First-principles data

* Ba2PtGaAl2 (space group P4mm): r2SCAN calculated fundamental gap including spin–orbit effects 0.00 eV
* LaIrCuZn (space group R3m): r2SCAN calculated fundamental gap including spin–orbit effects 0.00 eV
* U3Co2Si7 (space group Cmmm): r2SCAN calculated fundamental gap including spin–orbit effects 0.00 eV
* Ti4MoBi (space group C2/m): r2SCAN calculated fundamental gap including spin–orbit effects 0.00 eV
* HfTaN (space group P3m1): HSE06 calculated fundamental gap including spin–orbit effects 0.00 eV
* Y2AuAl2 (space group C2/m): r2SCAN calculated fundamental gap including spin–orbit effects 0.00 eV
* Ta2CTe2 (space group R-3m): HSE06 calculated fundamental gap including spin–orbit effects 0.00 eV
* SrAgSn3 (space group Cmcm): r2SCAN calculated fundamental gap including spin–orbit effects 0.00 eV